DFT results

| Crystal | Case | Functional | Remark | Result |
|---|---|---|---|---|
| Si (Fd-3m) with Zn on 0.781% of the Si sites (3.9×10²⁰ cm⁻³) | periodic array of neutral dopants, at the undoped r2SCAN lattice, no spin-orbit coupling | LAK on r²SCAN geometries | not checked against measurements; its carriers are neither clearly free nor bound; the valence band edge is ill-defined | calculated mean energy of the majority-spin impurity band in the gap (above the valence band edge) 0.09 eV; calculated bottom of the majority-spin impurity band in the gap (above the valence band edge) 0.00 eV; calculated top of the majority-spin impurity band in the gap (above the valence band edge) 0.22 eV; filling of the majority-spin impurity band in the gap 62 %; share on Zn of the majority-spin impurity band in the gap 12 %; share on Zn's neighbors of the majority-spin impurity band in the gap 22 % |
| Ta-doped rutile GeO$_{2}$ (P42/mnm) with 6.25% of the Ge sites substituted (2.2×10²¹ cm⁻³) | periodic neutral impurities, r2SCAN lattice of the undoped host, spin-orbit coupling neglected | HSE06 on r²SCAN geometries | not checked against measurements | calculated mean energy of the majority-spin impurity band in the gap (above the valence band edge) 3.48 eV; calculated bottom of the majority-spin impurity band in the gap (above the valence band edge) 3.34 eV; calculated top of the majority-spin impurity band in the gap (above the valence band edge) 3.55 eV; filling of the majority-spin impurity band in the gap 100 %; share on Ta of the majority-spin impurity band in the gap 77 %; share on Ta's neighbors of the majority-spin impurity band in the gap 4 % |
| heavily Ge-doped InAlP$_{2}$ (P-4m2) with 6.25% substitution on the In sublattice (6.8×10²⁰ cm⁻³) | ordered-alloy model without spin-orbit coupling, periodic arrangement of neutral dopant atoms, undoped bulk r2SCAN cell dimensions | r2SCAN | not checked against measurements | calculated mean energy of the majority-spin impurity band in the gap (above the valence band edge) 1.60 eV; calculated bottom of the majority-spin impurity band in the gap (above the valence band edge) 1.43 eV; calculated top of the majority-spin impurity band in the gap (above the valence band edge) 1.67 eV; filling of the majority-spin impurity band in the gap 97 %; share on Ge of the majority-spin impurity band in the gap 27 %; share on Ge's neighbors of the majority-spin impurity band in the gap 41 % |
| SiGe (F-43m) with V on 6.25% of the Si sites (1.5×10²¹ cm⁻³) | ordered alloy, periodic array of neutral dopants, at the undoped r2SCAN lattice, no spin-orbit coupling | TASK on r²SCAN geometries | not checked against measurements | calculated mean energy of the majority-spin impurity band in the gap (above the valence band edge) 1.18 eV; calculated bottom of the majority-spin impurity band in the gap (above the valence band edge) 1.05 eV; calculated top of the majority-spin impurity band in the gap (above the valence band edge) 1.50 eV; filling of the majority-spin impurity band in the gap 0.0 %; share on V of the majority-spin impurity band in the gap 59 %; share on V's neighbors of the majority-spin impurity band in the gap 12 % |
| Cd-doped cubic BN (F-43m) with 6.25% of the B sites substituted (5.3×10²¹ cm⁻³) | periodic neutral impurities, r2SCAN lattice of the undoped host, spin-orbit coupling neglected | r2SCAN | not checked against measurements; its carriers are neither clearly free nor bound; the valence band edge is ill-defined | calculated mean energy of the majority-spin impurity band in the gap (above the valence band edge) 0.28 eV; calculated bottom of the majority-spin impurity band in the gap (above the valence band edge) 0.10 eV; calculated top of the majority-spin impurity band in the gap (above the valence band edge) 0.62 eV; filling of the majority-spin impurity band in the gap 100 %; share on Cd of the majority-spin impurity band in the gap 20 %; share on Cd's neighbors of the majority-spin impurity band in the gap 43 % |
| heavily C-doped GaAlAs$_{2}$ (P-4m2) with 6.25% substitution on the Ga sublattice (6.8×10²⁰ cm⁻³) | ordered-alloy model without spin-orbit coupling, periodic arrangement of neutral dopant atoms, undoped bulk r2SCAN cell dimensions | LAK on r²SCAN geometries | not checked against measurements | calculated mean energy of the majority-spin impurity band in the gap (above the valence band edge) 1.19 eV; calculated bottom of the majority-spin impurity band in the gap (above the valence band edge) 0.73 eV; calculated top of the majority-spin impurity band in the gap (above the valence band edge) 1.32 eV; filling of the majority-spin impurity band in the gap 89 %; share on C of the majority-spin impurity band in the gap 21 %; share on C's neighbors of the majority-spin impurity band in the gap 37 % |
| V-doped 3C-SiC (F-43m) with 6.25% of the Si sites substituted (3.0×10²¹ cm⁻³) | neutral dopant in a -42m configuration, repeated periodically, cell clamped at the dopant-free r2SCAN lattice, SO coupling ignored | HSE06 on r²SCAN geometries | not checked against measurements; another form is close in energy, and other methods may prefer it | calculated mean energy of the majority-spin impurity band in the gap (above the valence band edge) 0.60 eV; calculated bottom of the majority-spin impurity band in the gap (above the valence band edge) 0.54 eV; calculated top of the majority-spin impurity band in the gap (above the valence band edge) 0.70 eV; filling of the majority-spin impurity band in the gap 100 %; share on V of the majority-spin impurity band in the gap 71 %; share on V's neighbors of the majority-spin impurity band in the gap 8 % |
| oxygen-doped BP (F-43m) with a dopant concentration of 6.7×10²⁰ atoms/cm³ (1.56% of the phosphorus replaced) | neutral dopant in a 3m configuration, repeated periodically, cell clamped at the dopant-free r2SCAN lattice, SO coupling ignored | r2SCAN | not checked against measurements | calculated mean energy of the majority-spin impurity band in the gap (above the valence band edge) 0.54 eV; calculated bottom of the majority-spin impurity band in the gap (above the valence band edge) 0.38 eV; calculated top of the majority-spin impurity band in the gap (above the valence band edge) 0.60 eV; filling of the majority-spin impurity band in the gap 100 %; share on O of the majority-spin impurity band in the gap 6 %; share on O's neighbors of the majority-spin impurity band in the gap 41 % |
| Zn2SnO4 (P4122) with Mo on 12.5% of the Zn sites (3.1×10²¹ cm⁻³) | periodic array of neutral dopants, site beside 6 O, at the undoped r2SCAN lattice, no spin-orbit coupling | r2SCAN | not checked against measurements; the valence band edge is ill-defined | calculated mean energy of the majority-spin impurity band in the gap (above the valence band edge) 1.72 eV; calculated bottom of the majority-spin impurity band in the gap (above the valence band edge) 1.40 eV; calculated top of the majority-spin impurity band in the gap (above the valence band edge) 1.91 eV; filling of the majority-spin impurity band in the gap 100 %; share on Mo of the majority-spin impurity band in the gap 79 %; share on Mo's neighbors of the majority-spin impurity band in the gap 13 % |
| heavily oxygen-doped AlP (F-43m, 1.5×10²¹ dopant atoms/cm³ on 6.25% of the phosphorus sites) | neutral dopant in a 3m configuration, repeated periodically, cell clamped at the dopant-free r2SCAN lattice, SO coupling ignored | r2SCAN | not checked against measurements | calculated mean energy of the majority-spin impurity band in the gap (above the valence band edge) 1.38 eV; calculated bottom of the majority-spin impurity band in the gap (above the valence band edge) 1.02 eV; calculated top of the majority-spin impurity band in the gap (above the valence band edge) 1.47 eV; filling of the majority-spin impurity band in the gap 100 %; share on O of the majority-spin impurity band in the gap 14 %; share on O's neighbors of the majority-spin impurity band in the gap 35 % |
| C-doped cubic BN (F-43m) with 6.25% of the B sites substituted (5.3×10²¹ cm⁻³) | neutral dopant in a 3m configuration, repeated periodically, cell clamped at the dopant-free r2SCAN lattice, SO coupling ignored | r2SCAN | not checked against measurements; the valence band edge is ill-defined | calculated mean energy of the majority-spin impurity band in the gap (above the valence band edge) 3.44 eV; calculated bottom of the majority-spin impurity band in the gap (above the valence band edge) 2.86 eV; calculated top of the majority-spin impurity band in the gap (above the valence band edge) 3.64 eV; filling of the majority-spin impurity band in the gap 100 %; share on C of the majority-spin impurity band in the gap 45 %; share on C's neighbors of the majority-spin impurity band in the gap 32 % |
| 4H-SiC (P63mc) with Be on 1.56% of the C sites (7.6×10²⁰ cm⁻³) | periodic array of neutral dopants, site beside 4 Si (quasi-cubic), at the undoped r2SCAN lattice, site symmetry 3m, no spin-orbit coupling | TASK on r²SCAN geometries | not checked against measurements; another form is close in energy, and other methods may prefer it; the valence band edge is ill-defined | calculated mean energy of the majority-spin impurity band in the gap (above the valence band edge) 0.50 eV; calculated bottom of the majority-spin impurity band in the gap (above the valence band edge) 0.17 eV; calculated top of the majority-spin impurity band in the gap (above the valence band edge) 0.75 eV; filling of the majority-spin impurity band in the gap 100 %; share on Be of the majority-spin impurity band in the gap 24 %; share on Be's neighbors of the majority-spin impurity band in the gap 25 % |
| cubic ZnS (F-43m) with In on 1.56% of the Zn sites (4.0×10²⁰ cm⁻³) | periodic array of neutral dopants, at the undoped r2SCAN lattice, no spin-orbit coupling | r2SCAN | not checked against measurements; its carriers are neither clearly free nor bound | calculated mean energy of the majority-spin impurity band in the gap (above the valence band edge) 2.58 eV; calculated bottom of the majority-spin impurity band in the gap (above the valence band edge) 2.36 eV; calculated top of the majority-spin impurity band in the gap (above the valence band edge) 2.63 eV; filling of the majority-spin impurity band in the gap 96 %; share on In of the majority-spin impurity band in the gap 43 %; share on In's neighbors of the majority-spin impurity band in the gap 42 % |
| InGaZnO$_{4}$ (space group R3m) doped with 3.1×10²¹ cm⁻³ Pb on 25% of the In sites | Ga and Zn ordered into separate layers, periodic impurities in the neutral charge state, lattice vectors from r2SCAN before doping, SOC off | TASK on r²SCAN geometries | not checked against measurements; its carriers are neither clearly free nor bound | calculated mean energy of the majority-spin impurity band in the gap (above the valence band edge) 1.78 eV; calculated bottom of the majority-spin impurity band in the gap (above the valence band edge) 1.04 eV; calculated top of the majority-spin impurity band in the gap (above the valence band edge) 2.03 eV; filling of the majority-spin impurity band in the gap 81 %; share on Pb of the majority-spin impurity band in the gap 37 %; share on Pb's neighbors of the majority-spin impurity band in the gap 54 % |